KNaNbOF5 (P4/nmm), point defect Va_Na^×, simulation box of 36 atoms | optB88-vdW | cell spin magnetic moment 1 μB | maximum local spin moment 0.241 μB